{"formula": "Ti5Si4", "sg": "P41212", "case": "Sb substituting for Si (site 2 of 2), 1 in 16", "xc": "r²SCAN+D3(BJ)-ATM+SOC", "remark": "doubtful: it includes the strain energy of another functional's geometry", "substitution energy [eV]": 0.91}
{"formula": "Sc2GeTe", "sg": "R-3m", "case": "Sb substituting for Te, 1 in 7", "xc": "PET-OMAD-S (machine-learned potential)", "substitution energy [eV]": 1.16}